* As<sub>2</sub>CdEuMg (P3m1, No. 156): r2SCAN meta-GGA magnetic moment 1.4 Bohr magnetons per atom
* Tl-2234 (Tl-2234): r2SCAN meta-GGA fractional change in magnetic moment per fractional change in volume 0.95, hydrostatic bulk modulus 104 GPa